Calculated properties

## Ge4SSe3, sheet
HLE17 results
electron affinity: 4.13 eV